Computed values

mBEEF gives ScNbO₄ (scandium orthoniobate) (space group C2/m) (remark: doubtful: it includes the strain energy of another functional's geometry) an energy difference ΔE with respect to the P2/c phase of -3.07 meV/atom.